Calculations on tetragonal KRbCa2As2 (P4mm, no. 99) with r2SCAN-L yield a strong-absorption onset (α = 10 μm⁻¹) of 2.381 eV, a power reflection coefficient at 589 nm of 26.05 %, a real part of the complex refractive index at 589 nm of 3.067, an imaginary part of the refractive index at 589 nm of 0.219, a real part of the complex refractive index at 193 nm of 1.040 and an imaginary part of the refractive index at 193 nm of 1.062.